DFT-r2SCAN run on Ti6In2O (111) surface (Fm-3m), d_slab = 19.1 Å finished: surface formation energy = 2.06 J/m^2
DFT-r2SCAN run on CuSnSb (110) surface (F-43m), d_slab = 4.6 Å finished: average nearest-neighbor distance ⟨d_NN⟩ = 2.608 Å, distance between the top and bottom atomic planes of the slab = 2.668 Å, minimum atomic pair distance r_min = 2.581 Å
DFT-HSE06 run on Y6GaTe5 (010) surface (C2/m), d_slab = 12.8 Å finished: density of electronic states g(E) within roughly 0.2 eV on either side of the Fermi level = 0.519 states/eV per atom
DFT-r2SCAN run on HfPtCuIn (110) surface (F-43m), d_slab = 6.8 Å (remark: doubtful) finished: density of electronic states g(E) within roughly 0.2 eV on either side of the Fermi level = 0.611 states/eV per atom
DFT-PBEsol run on LaSc2Rh9 (C2/m) finished: atomic volume = 16.4 Å³ per atom
DFT-PBEsol run on MgAgCu2 (100) surface (I-4m2), d_slab = 9.6 Å finished: calculated VBM–CBM gap = 0.00 eV
MACE-MPA-0 (machine-learned potential) run on Co8Ga7Ni (Fd-3m), far configuration finished: pair association energy (negative favors association) = -0.025 eV
DFT-HSE06 run on Y2SiS (I41/amd) finished: density of electronic states g(E) within roughly 0.4 eV on either side of the Fermi level = 0.156 states/eV per atom, arithmetic mean of the Voigt and Reuss shear moduli = 55.23 GPa, isotropic Young's modulus in the Voigt–Reuss–Hill (VRH) scheme = 134.0 GPa, elastic stiffness constant C11 = 192.7 GPa, elastic stiffness constant C12 = 24.34 GPa, elastic stiffness constant C13 = 22.59 GPa
DFT-HSE06 run on Ca2BeN2 (100) surface (I4/mmm), d_slab = 5.3 Å (remark: doubtful) finished: work function φ = 3.73 eV
SG4 run on Co2PdNiTe6 (R3), neutral vacancy on the Co sublattice (next to 1 Pd and 6 Te), cell size N_atoms = 30 finished: density of electronic states g(E) within roughly 0.4 eV on either side of the Fermi level = 0.654 states/eV per atom
TM run on VRh5, (010) slab, about 11 Å thick, with palladium in place of the outermost rhodium finished: density of electronic states g(E) within roughly 0.2 eV on either side of the Fermi level = 1.032 states/eV per atom
r²SCAN+rVV10 run on PtNi2Cu3 (R-3m), (0001) surface, 6.3 Å film (remark: doubtful) finished: net spin moment = 0.31 μ_B/atom
DFT-r2SCAN run on TaMo3Ge7Si (Pm), substitutional Hf on the Mo site (next to 9 Ge), substitution level 1/6 finished: substitution energy E_sub = -0.02 eV
DFT-PBEsol run on HfTiGe2O8 (Cm), substitutional F on the O site (site 4 of 8), substitution level 1/24 finished: substitution energy E_sub = 0.35 eV
PET-OMAD-S (machine-learned potential) run on Ru2RhPt (P4mm), neutral Pt antisite on the Rh site, 32-atom simulation cell, with respect to the elemental phases finished: formation energy = -0.11 eV
DFT-r2SCAN run on PuO2 (Fm-3m), neutral Li interstitial, cell size N_atoms = 24 finished: total spin magnetic moment of the cell = 33 μB, maximum atom-resolved spin moment = 4.323 μB